DFT results

Compound & System & Theory & Remark & Result \\
\hline
slab model of the tetragonal HfO$_2$ (001) surface (P42/nmc, free-standing, 6 cation layers) & hkl in the 3.6 × 3.6 × 5.2 Å cell setting, 4 H$_2$O/25 Å² adsorbed on each face & r2SCAN+rVV10 & the same calculation in HSE06 missed its lab check; it may have no barrier to the lower form; some molecules are loosely bound and turn easily; sensitive to the arrangement of H; only metastable; the k-mesh can miss a band edge & depth of the bulk valence band maximum below the average of the two surface vacuum levels 7.54 eV \\
decomposition of surface-bound CHNH$_2$ to surface-bound CNH$_2$ and hydrogen adatom on Pt(111) & - & optB88-vdW//rev-vdW-DF2 & the same calculation in rev-vdW-DF2 missed its lab check & energy barrier for the surface reaction from the adsorbed initial state 0.77 eV \\
perovskite KTaO3 & stress-free, space group Pm-3m, pseudocubic axes a ≤ b ≤ c, single domain at 0 K and fixed strain & r2SCAN+rVV10 with PBEsol's Born charges and ε∞ & this method missed its lab check; the soft mode is very sensitive to the pseudopotentials & differential permittivity along b averaged over fields from −1 to +1 MV/cm 136; induced dielectric polarization P$_{ind}$ (E ∥ b, 1 MV/cm) 11.92 μC/cm2; charged energy density for a b-axis field of 1 MV/cm 4.73 J/cm³ \\
hydroxylated alpha-Al$_2$O$_3$ (0001) carrying 15.3 × 10¹⁴ bridging OH/cm² & band of the symmetric C-H stretch of CH2 bonded to two C (one mode per cell) at the reacting site after the step O-H* + Si(nPr)Cl3 → O-Si(nPr)Cl2* + HCl, cell area 1.4 nm² & DFT-PBEsol & not checked against measurements; the product may have lower forms & per-cell infrared absorption intensity for light polarized normal to the surface 0.5 km/mol \\